compound	symmetry	system	method	remark	top zone-centre optical mode [cm^-1]
In3P2As	P3m1	biaxial ε∥ = +1.5%, (0001) plane	LDA	without LO-TO splitting	323